We ran PBEsol + SOC on Ca2 Pt3 Zn1 (space group R-3m, no. 166) and found that its resistivity rise at 300 K is 0.35 % per K, its resistivity at 77 K is 3.4 μΩ cm, its resistivity of 8nm wire along best of three axes at 300 K is 29 μΩ cm, its current weighted mean free path at 300 K is 13 nm, its Drude lifetime at 300 K is 22 fs and its electronic thermal conductivity by Wiedemann Franz at 300 K is 41 W/(m K).
When Cu8 Rh1 (space group I4/mmm, no. 139) is calculated with r²SCAN, the resistivity rise at 300 K is 0.36 % per K, the resistivity at 77 K is 0.68 μΩ cm, the resistivity of 8nm wire along best of three axes at 300 K is 11 μΩ cm, the current weighted mean free path at 300 K is 21 nm, the Drude lifetime at 300 K is 31 fs and the electronic thermal conductivity by Wiedemann Franz at 300 K is 160 W/(m K).